Simulation summary

crystal, symmetry, case, functional, result
TiV3, Cmcm, -, MS1, theoretical band gap 0.0 eV
Ba2MgAu6Si, R-3m, "Ag replacing Au (Ag_Au), 1 of 18 replaced", PET-OMat-S (machine-learned potential), substitution energy 0.6 eV
K2VBr6, C2/m, -, TASK, theoretical band gap 0.4 eV
HfPd5Al, P4/mmm, -, optB88-vdW, elastic constant C33 222.1 GPa; elastic constant C44 72.51 GPa; Poisson's ratio (Hill average) 0.317